Formula, Case, Functional, Remark, Result
antiparallel bilayer of ZrS2 on H-MoTe2 sliding from AbA BaC to AbA CbA stacking, "stacking listed bottom to top, anions in uppercase, layers strained to a common in-plane lattice constant", r2SCAN+rVV10, not checked against measurements, lattice parameter 3.602 Å; biaxial strain of the H-MoTe2 layer 1.87 %; ε_biax(ZrS2 layer) -2.03 %
3-layer stack of InSe in AbbA CaaC AccA stacking, "stacking sequence read from the bottom up, capital letters denote anions", optB86b-vdW, not checked against measurements, cell parameter a (kept at the isolated-layer value) 4.022 Å; interlayer binding energy per interface 18.67 meV/Å²; potential step (top vacuum minus bottom vacuum) 6.9 mV; out-of-plane polarization P_2D (positive upward) 0.061 pC/m
5-layer stack of BN in Ab Bc Ab Ba Ab stacking, "stacking sequence read from the bottom up, capital letters denote anions", optB86b-vdW, not checked against measurements, cell parameter a (kept at the isolated-layer value) 2.510 Å; interlayer binding energy per interface 25.46 meV/Å²; potential step (top vacuum minus bottom vacuum) -3.9 mV; out-of-plane polarization P_2D (positive upward) -0.035 pC/m
a 5-layer stack of WSe2 in AbA BcB CaC BcB CaC stacking, "sites lettered from the bottom, anions in capitals", optB86b-vdW, not checked against measurements, cell parameter a (kept at the isolated-layer value) 3.297 Å; interlayer binding energy per interface 24.83 meV/Å²; potential step (top vacuum minus bottom vacuum) -101.7 mV; out-of-plane polarization P_2D (positive upward) -0.900 pC/m
parallel bilayer of H-WTe2 on H-MoTe2 sliding from AbA BcB to AbA CaC stacking, "stacking listed bottom to top, anions in uppercase, layers strained to a common in-plane lattice constant", optB86b-vdW, not checked against measurements, "lattice parameter 3.523 Å; change in the electrostatic potential discontinuity, top-side minus bottom-side vacuum 110.9 mV; out-of-plane 2D switchable polarisation (magnitude of ΔPz/2) 0.491 pC/m"
a 5-layer stack of WS2 in AbA BaB CbC BaB AbA stacking, "sites lettered from the bottom, anions in capitals", DFT-LDA, not checked against measurements, cell parameter a (kept at the isolated-layer value) 3.131 Å; potential step (top vacuum minus bottom vacuum) 0.0 mV; out-of-plane polarization P_2D (positive upward) 0.000 pC/m
monolayer WS2 sandwiched between two MoS2 monolayers in the AbA CaC AbA configuration, "stacking listed bottom to top, anions in uppercase, layers strained to a common in-plane lattice constant", rev-vdW-DF2, not checked against measurements, lattice parameter 3.166 Å; interlayer binding energy per interface 22.51 meV/Å²; potential step (top vacuum minus bottom vacuum) 0.0 mV; out-of-plane polarization P_2D (positive upward) 0.000 pC/m
1L α-In2Se3, "biaxial strain: -4%, starting geometry for relaxation: polar, metal coordination: 4 (bottom), 6 (top)", r2SCAN meta-GGA, not checked against measurements; another form is lower than the polar one, lattice parameter 3.891 Å; height difference h between the uppermost and lowermost atomic planes 6.94 Å; height of the middle anion above the metals' mean 0.386 Å; out-of-plane polarization P_2D (positive upward) -12.41 pC/m; electrostatic potential difference (top vacuum minus bottom vacuum) -1.401 V; mean in-plane 2D stress (positive if tensile) -4.85 N/m
bilayer of WSSe (S-W-Se from the bottom) on WSe2 sliding from AbA BcB to AbA CaC stacking, "stacking listed bottom to top, anions in uppercase, layers strained to a common in-plane lattice constant", optB86b-vdW, not checked against measurements, "lattice parameter 3.262 Å; change in the electrostatic potential discontinuity, top-side minus bottom-side vacuum 121.5 mV; out-of-plane 2D switchable polarisation (magnitude of ΔPz/2) 0.538 pC/m"
a parallel bilayer of MoSe2 sliding from AbA BcB to AbA CaC stacking, "at +1% biaxial strain, sites lettered from the bottom, anions in capitals", rev-vdW-DF2, not checked against measurements, "lattice constant (fixed at the monolayer value under this strain) 3.327 Å; change in the electrostatic potential discontinuity, top-side minus bottom-side vacuum 117.2 mV; out-of-plane 2D switchable polarisation (magnitude of ΔPz/2) 0.519 pC/m; 2D elastic stiffness constant C11 of the monolayer 107.1 N/m; 2D elastic stiffness constant C12 of the monolayer 23.6 N/m"
3-layer stack of GaS in AbbA CaaC AccA stacking, "stacking sequence read from the bottom up, capital letters denote anions", r2SCAN+rVV10, -, cell parameter a (kept at the isolated-layer value) 3.576 Å
a parallel bilayer of MgCl2 on H-MoTe2 sliding from AbA BcA to AbA CaB stacking, "sites lettered from the bottom, anions in capitals, strained to a common lattice", r2SCAN+rVV10, not checked against measurements, "lattice parameter 3.562 Å; biaxial strain of the H-MoTe2 layer 0.72 %; ε_biax(MgCl2 layer) -1.41 %; change in the electrostatic potential discontinuity, top-side minus bottom-side vacuum -0.7 mV; out-of-plane 2D switchable polarisation (magnitude of ΔPz/2) 0.003 pC/m; interlayer binding energy (in AbA BcA stacking) 14.12 meV/Å²"
5-layer stack of MoS2 in AbA BcB AbA BcB CbC stacking, "stacking sequence read from the bottom up, capital letters denote anions", rev-vdW-DF2, not checked against measurements, cell parameter a (kept at the isolated-layer value) 3.163 Å; interlayer binding energy per interface 22.69 meV/Å²; potential step (top vacuum minus bottom vacuum) -63.1 mV; out-of-plane polarization P_2D (positive upward) -0.559 pC/m
a bilayer of H-MoSTe (S-Mo-Te from the bottom) on MoSe2 sliding from AbA BcB to AbA CaC stacking, "sites lettered from the bottom, anions in capitals, strained to a common lattice", DFT-LDA, not checked against measurements, "lattice parameter 3.268 Å; change in the electrostatic potential discontinuity, top-side minus bottom-side vacuum 197.3 mV; out-of-plane 2D switchable polarisation (magnitude of ΔPz/2) 0.873 pC/m; sliding barrier (out of AbA BcB stacking) 29.08 meV per unit cell; sliding barrier per area (out of AbA BcB stacking) 3.145 meV/Å²; barrier to in-plane interlayer translation out of AbA CaC stacking 16.26 meV per unit cell"
monolayer WSe2 sandwiched between two MoSe2 monolayers in the AbA BaB AbA configuration, "stacking listed bottom to top, anions in uppercase, layers strained to a common in-plane lattice constant", DFT-LDA, not checked against measurements, lattice parameter 3.247 Å; potential step (top vacuum minus bottom vacuum) 0.0 mV; out-of-plane polarization P_2D (positive upward) 0.000 pC/m
an antiparallel bilayer of ZrSe2 sliding from AbC AcB to AbC BaC stacking, "at -4% biaxial strain, sites lettered from the bottom, anions in capitals", rev-vdW-DF2, not checked against measurements, lattice constant (fixed at the monolayer value under this strain) 3.618 Å; 2D elastic stiffness constant C11 of the monolayer 81.6 N/m; 2D elastic stiffness constant C12 of the monolayer 23.6 N/m
a 4-layer stack of H-MoTe2 in AbA BcB AbA BcB stacking, "sites lettered from the bottom, anions in capitals", optB86b-vdW, not checked against measurements, cell parameter a (kept at the isolated-layer value) 3.518 Å; interlayer binding energy per interface 24.87 meV/Å²; potential step (top vacuum minus bottom vacuum) -56.8 mV; out-of-plane polarization P_2D (positive upward) -0.503 pC/m
a parallel bilayer of CdI2-type CaCl2 on InSe sliding from AbbA BcA to AbbA CaB stacking, "sites lettered from the bottom, anions in capitals, strained to a common lattice", optB86b-vdW, not checked against measurements, "lattice parameter 4.036 Å; change in the electrostatic potential discontinuity, top-side minus bottom-side vacuum -68.9 mV; out-of-plane 2D switchable polarisation (magnitude of ΔPz/2) 0.305 pC/m"
a bilayer of α-In2Se3-type Ga2Se3 (fourfold side down) on α-In2Se3-type Ga2Se3 (fourfold side up) sliding from AcBbA BcCaB to AcBbA CaAbC stacking, "sites lettered from the bottom, anions in capitals", r2SCAN+rVV10, not checked against measurements, "cell parameter a (kept at the isolated-layer value) 3.776 Å; magnitude of the electrostatic potential step across a lone α-In2Se3-type Ga2Se3 layer on this lattice 1.285 V; change in the electrostatic potential discontinuity, top-side minus bottom-side vacuum 32.1 mV; out-of-plane 2D switchable polarisation (magnitude of ΔPz/2) 0.142 pC/m; interlayer binding energy per unit area 15.53 meV/Å²; 2D elastic stiffness constant C11 of the monolayer 100.3 N/m"
antiparallel bilayer of HfS2 on GaS sliding from AbbA BaC to AbbA CbA stacking, "stacking listed bottom to top, anions in uppercase, layers strained to a common in-plane lattice constant", r2SCAN+rVV10, not checked against measurements, "lattice parameter 3.600 Å; ε_biax(GaS layer) 0.67 %; ε_biax(HfS2 layer) -0.74 %; change in the electrostatic potential discontinuity, top-side minus bottom-side vacuum -20.6 mV; out-of-plane 2D switchable polarisation (magnitude of ΔPz/2) 0.091 pC/m; interlayer binding energy (in AbbA CbA stacking) 16.45 meV/Å²"
3-layer stack of MoSi2N4 in AbBcBbA CaAbAaC AbBcBbA stacking, "stacking sequence read from the bottom up, capital letters denote anions", r2SCAN+rVV10, -, cell parameter a (kept at the isolated-layer value) 2.891 Å
a parallel bilayer of PtS2 on GaS sliding from AbbA BcA to AbbA CaB stacking, "sites lettered from the bottom, anions in capitals, strained to a common lattice", r2SCAN+rVV10, not checked against measurements, "lattice parameter 3.552 Å; ε_biax(GaS layer) -0.69 %; ε_biax(PtS2 layer) 0.69 %; change in the electrostatic potential discontinuity, top-side minus bottom-side vacuum 104.3 mV; out-of-plane 2D switchable polarisation (magnitude of ΔPz/2) 0.462 pC/m; interlayer binding energy (in AbbA BcA stacking) 17.02 meV/Å²"
a bilayer of H-WSTe (S-W-Te from the bottom) on WSe2 sliding from AbA BaB to AbA CbC stacking, "sites lettered from the bottom, anions in capitals, strained to a common lattice", DFT-LDA, not checked against measurements, "lattice parameter 3.276 Å; change in the electrostatic potential discontinuity, top-side minus bottom-side vacuum -43.2 mV; out-of-plane 2D switchable polarisation (magnitude of ΔPz/2) 0.191 pC/m; barrier to in-plane interlayer translation out of AbA BaB stacking 27.47 meV per unit cell; areal energy barrier for lateral sliding out of the AbA BaB stacking order 2.957 meV/Å²; interlayer sliding barrier starting from AbA CbC stacking 6.74 meV per unit cell"